Simulation summary

[HISS] MgZn4S4Te (R3m), (11-20) surface, 5.9 Å film (remark: doubtful: it includes the strain energy of another functional's geometry): surface energy per unit area = 0.4 J m-2
[SG4] SrRhBi (P21/m), (100) surface, 10.9 Å film (remark: doubtful: it includes the strain energy of another functional's geometry): surface energy per unit area = 0.5 J m-2
[GGA-PBEsol] (100) tetragonal LaAuZn2In surface (I-4m2, No. 119), film thickness 8.7 Å: surface energy per unit area = 1.0 J m-2
[r²SCAN] HfIrAl2 (Cmcm), (010) surface, 4.8 Å film: surface energy per unit area = 2.1 J m-2